1. AlGaN₂ (P3m1, trigonal): DFT (PBE) (remark: doubtful: it includes the strain energy of another functional's geometry) formation energy -0.84 eV/atom